{"formula": "Y2Ni2Ga7Ge", "sg": "I4mm", "xc": "r²SCAN", "mean Bader basin volume V_Bader of Y [Å^3]": 15.4, "mean Bader basin volume V_Bader of Ni [Å^3]": 15.1, "mean Bader basin volume V_Bader of Ga [Å^3]": 17.6, "mean Bader basin volume V_Bader of Ge [Å^3]": 23.1}